Computed values

According to DFT-PBEsol, the neutral point defect $\mathrm{Sc_{Ga}}$ (site 3 of 3) in ScGa$_{3}$O$_{6}$ (#146) (supercell size: 40 atoms, reference: pure elements) (remark: doubtful: it includes the strain energy of another functional's geometry) has a formation energy of -4.41 eV.
According to DFT-r2SCAN, a neutral Co vacancy in FeCoNi (I4mm) (27-atom cell, from the pure elements) (remark: doubtful: it includes the strain energy of another functional's geometry) has a formation energy of 1.46 eV.
According to PBE+D3(BJ), the neutral point defect $\mathrm{V_{In}}$ (site 1 of 2) in InS (#187) ((0001) biaxial strain ε = +3%, 32-atom cell, In-rich limit) has a formation energy of 3.08 eV.
According to DFT-r2SCAN, the neutral point defect $\mathrm{Ti_{Mo}}$ in TiMoN$_{2}$ (#164) (supercell size: 36 atoms, reference: pure elements) has a formation energy of -2.07 eV.
According to DFT (LDA), the neutral point defect $\mathrm{V_{Al}}$ in ordered Ga$_{0.5}$Al$_{0.5}$As$_{0.5}$Sb$_{0.5}$ (#160) ((0001) biaxial strain ε = +0.8% (indexed on the ordered crystal's axes), 28 atoms per cell, elemental reference states) (remark: doubtful: it includes the strain energy of another functional's geometry) has a formation energy of 3.44 eV.
According to DFT-r2SCAN, the neutral point defect $\mathrm{V_{Al}}$ (next to 8 Al and 4 Ni) in NiAl$_{3}$ (#65) (32-site supercell, μ_Ni at the Ni-rich limit) (remark: doubtful) has a formation energy of 0.84 eV.
At the vdW-DF-C09 level, a neutral Li vacancy in chalcopyrite LiInTe2 (I-42d) (32-atom cell, from the pure elements) (remark: doubtful: it includes the strain energy of another functional's geometry) shows a formation energy of 2.59 eV.
At the PBEsol+D3(BJ) level, the neutral point defect $\mathrm{V_{S}}$ (next to 1 Cd, 2 Mg and 1 Zn) in ordered Cd$_{0.5}$Mg$_{0.25}$Zn$_{0.25}$S$_{0.75}$Te$_{0.25}$ (#6) (supercell size: 32 atoms, reference: pure elements) (remark: doubtful: it includes the strain energy of another functional's geometry) shows a formation energy of 3.94 eV.
At the RPBE level, the neutral point defect $\mathrm{V_{Ta}}$ in ordered Ta$_{0.5}$Nb$_{0.5}$C (#156) (supercell size: 36 atoms, reference: pure elements) (remark: doubtful: it includes the strain energy of another functional's geometry) shows a formation energy of 3.75 eV.
According to PBEsol+D3, the neutral point defect $\mathrm{P_{Sb}}$ in ordered Ga$_{0.5}$Al$_{0.5}$P$_{0.5}$Sb$_{0.5}$ (#8) ((10$\bar{1}$0) biaxial strain ε = -1.5% (indexed on the ordered crystal's axes), 36 atoms per cell, elemental reference states) (remark: doubtful: it includes the strain energy of another functional's geometry) has a formation energy of -0.93 eV.
At the DFT-PBEsol level, the neutral point defect $\mathrm{V_{Cd}}$ (next to 1 Se and 3 Te) in ordered CdSe$_{0.5}$Te$_{0.5}$ (#160) (supercell size: 32 atoms, reference: pure elements) (remark: doubtful: it includes the strain energy of another functional's geometry) shows a formation energy of 2.79 eV.
At the r²SCAN+SOC level, a neutral Al vacancy in ThAl3 (P63/mmc) (24-atom cell, Th-rich) (remark: doubtful: it includes the strain energy of another functional's geometry) shows a formation energy of 0.83 eV.